First-principles data

* BiGaSe₂Te, sheet: GGA-PBE average nearest-neighbor distance 2.787 Å, thickness d from the bottommost to the topmost atom 6.958 Å, cell length a 4.044 Å, average of the 6 shortest interatomic distances from the Ga site 2.809 Å
* elemental bismuth-IV, under +3.6% shear between [010] and [100]: GGA-PBE average nearest-neighbor distance 3.309 Å, distance from bismuth to the closest atom in its first coordination shell 3.296 Å, longest Bi–X distance (X = first-shell neighbor) 3.877 Å
* orthorhombic Si₄C₃Ge [Amm2], +2% [001] uniaxial strain, lateral dimensions fixed: r²SCAN average nearest-neighbor distance 1.968 Å, distance from germanium to the closest atom in its first coordination shell 2.230 Å, longest Ge–X distance (X = first-shell neighbor) 2.237 Å
* trigonal ordered TiSe₀.₇₅Te₁.₂₅ [P3m1], constrained to the Mo₄Se₃Te₅ lattice: rev-vdW-DF2 average nearest-neighbor distance 2.643 Å, average of the 6 shortest interatomic distances from the Ti site 2.678 Å
* ZrSeTe, sheet: GGA-PBEsol average nearest-neighbor distance 2.735 Å, thickness d from the bottommost to the topmost atom 3.389 Å, cell length a 3.798 Å, average of the 6 shortest interatomic distances from the Zr site 2.776 Å
* Rb2PtC2 [P-3m1], on the lattice of Cs2PtC2: r²SCAN average nearest-neighbor distance 2.239 Å, average of the 9 shortest interatomic distances from the Rb site 3.562 Å
* trigonal Co₂PdSi₆ [P3̄m1], constrained to the Co₂NiSi₆ lattice: GGA-PBE average nearest-neighbor distance 2.255 Å, average of the 8 shortest interatomic distances from the Pd site 2.422 Å
* CsH2SbO4 [P21], on the lattice of CsH2PO4: GGA-PBE average nearest-neighbor distance 1.475 Å